Q: What does vdW-DF3-opt2 give for monoclinic NbTe2 [C2/m]?
A: The formation energy from the elements is -0.5 eV per atom.

Q: What does an optimally tuned hybrid with spin-orbit coupling give for Zr3Lu4O12 [P-1, triclinic]?
A: The calculated band gap is 6.5 eV.